Simulation summary

Within PBE bands corrected to HSE06 with PBE electron-phonon scattering, in an energy-diffusion equation, a wurtzite (2H) Al3GaN4 layer 10 µm thick with a dopant density of 8 × 10^15 cm^-3 is found to have a field giving 10⁴ impact ionizations per electron per centimeter of 6.00 MV/cm. 20 µm of 3C-C, doped to 2e15 cm⁻³ was studied in PBE bands corrected to HSE06 with PBE electron-phonon scattering, in an energy-diffusion equation, where its field giving 10⁴ impact ionizations per electron per centimeter equals 5.22 MV/cm. Within PBE bands corrected to HSE06 with PBE electron-phonon scattering, in an energy-diffusion equation, 2e15 cm⁻³ doped 4H-GaN of thickness 30 µm is found to have a field giving 10⁴ impact ionizations per electron per centimeter of 3.99 MV/cm. a layer of sphalerite-structure GaN 40 micrometres thick containing 2 × 10¹⁵ dopants per cubic centimetre was studied in PBE bands corrected to HSE06 with PBE electron-phonon scattering, in an energy-diffusion equation, where its field giving 10⁴ impact ionizations per electron per centimeter equals 3.01 MV/cm. 20 µm of 3C-AlGaN2, doped to 5.5e15 cm⁻³ was studied in PBE bands corrected to HSE06 with PBE electron-phonon scattering, in an energy-diffusion equation, where its field giving 10⁴ impact ionizations per electron per centimeter equals 3.75 MV/cm.